Computed values

- monoclinic bismuth scandium gallium oxide (Bi₂ScGaO₆) in P2₁/c, v_Bi, in the growth that favours it most: r2SCAN with HSE06 band edges defect formation energy of the +1 charge state for EF at the valence band edge 3.63 eV, defect formation energy of the -3 charge state for EF at the valence band edge 5.07 eV
- monoclinic barium aluminum selenide (Ba₃Al₂Se₆) in C2/c, (010) facet, Ba termination above 2 Se, from the bulk band edges: HSE conduction band minimum below the vacuum level 0.80 eV
- B in Pnnm, Si on B's site, site 4g at 0.33 0.98 0, in the growth that favours it most: r2SCAN with HSE06 band edges (remark: further charges may be stable) formation energy with the Fermi level at midgap 1.26 eV
- triclinic tantalum vanadium fluoride (Ta₂VF₁₂) in P1̄, (011) facet, F termination above F and F: r2SCAN+U+rVV10 mean of the two principal surface stresses (tension positive) 0.2 N/m
- gallium nitride (GaN), (Li_Ga + v_N) complex: HSE binding energy for (Li_Ga-v_N)• from Li_Ga× + v_N• (positive if bound) 2.78 eV, binding energy for (Li_Ga-v_N)′ from Li_Ga′′ + v_N• (positive if bound) 1.97 eV
- rhombohedral gallium aluminum oxide (Ga₃AlO₆) in R3̄, Mg_Ga, site 6c at 0 0 0.18: r2SCAN with HSE06 band edges number of unpaired spins in charge state +1 0.00, number of unpaired spins in charge state 0 1, number of unpaired spins in charge state -1 0.00
- BaCoP2O7 in P-1, (001) surface, ending in BaO over PO2, from the bulk band edges: r2SCAN+U conduction band minimum below the vacuum level 1.97 eV
- monoclinic bismuth tantalum oxide (BiTa₃O₉) in P2₁/m: r²SCAN formation energy -2.78 eV atom⁻¹
- monazite-type BiAsO₄, Hᵢ: HSE (+/-) CTL above the VBM 3.66 eV, (+/-) CTL below the CBM 1.16 eV
- Ag2Ti4O9 in C2/m, Nb on Ti's site, site 4i at 0.39 0 0.14: r2SCAN with HSE06 band edges (remark: further charges may be stable) zero-phonon line for hole capture in charge state 0 2.71 eV, lattice relaxation energy for hole capture by the 0 charge state 0.64 eV, mean phonon energy ħω for hole capture at q = 0 79 meV, lower limit of the Huang-Rhys parameter for hole capture at q = 0 8.0, classical barrier for nonradiative hole capture in charge state 0 1.68 eV, free-to-bound emission peak (radiative hole capture, initial q = 0) 2.07 eV
- trigonal barium zinc niobium oxide (Ba₃ZnNb₂O₉) in P3̄m1, v_Nb: DD-RSH-CAM acceptor ionization energy (0/-) 2.58 eV, (0/-) CTL below the CBM 2.79 eV, (-/5-) CTL above the VBM 3.04 eV, (-/5-) CTL below the CBM 2.32 eV
- rhombohedral PbSb₂Te₄ in R3̄m: r2SCAN+rVV10 exfoliation energy (E_exf) 19.7 meV/Å², exfoliation energy per atom 46 meV atom⁻¹, depth of the monolayer valence band maximum below the vacuum level 5.23 eV
- LaTi0.625Ga0.375O3 in Pnma, random alloy: r2SCAN+U formation energy -3.38 eV atom⁻¹
- monoclinic strontium tungsten nitride (Sr₂W₂N₅) in C2/m, (001) facet, N termination above Sr: r²SCAN perpendicular relaxation of the outermost nitrogen atoms away from the slab's central plane -0.12 angstrom
- monoclinic yttrium copper oxide (YCu₂O₄) in C2/c, (111̄) facet, O termination above O and 3 Cu, from the bulk band edges: HSE conduction band minimum below the vacuum level 6.77 eV
- triclinic BiNbO₄(001) surface, O termination above Bi, from the bulk band edges: HSE VBM depth below vacuum 7.51 eV